Simulation summary

## Mn2CuGa (space group Fm-3m)
r2SCAN results
net magnetic moment μ: 0.00 Bohr magnetons per atom

## Ti7VRu16Ge8 (space group Fm-3m)
r2SCAN results
net magnetic moment μ: 0.03 Bohr magnetons per atom

## ordered W0.5Mo0.5 (space group Fd-3m)
r2SCAN results
cell volume per atom: 15.8 Å3/atom

## ZnSnP2 (space group P-42c)
r2SCAN results
cell volume per atom: 22.6 Å3/atom

## CaMg3Nb5 (space group Pmma)
r2SCAN results
crystallographic density D_x: 4.96 g/cm3
decomposition energy (negative if stable): 68 meV per atom
cohesion energy: 4.35 eV per atom
Fermi-level density of states: 0.99 per eV per atom

## Al4O5 (space group P-1)
r2SCAN results
net magnetic moment μ: 0.00 Bohr magnetons per atom

## Mn2Pd3S6 (space group R-3m)
r2SCAN results
elastic shear modulus: 20 GPa
Young modulus: 51 GPa

## InSnSiN3 (space group P3m1)
r2SCAN+rVV10 results
formation enthalpy: -0.31 eV per atom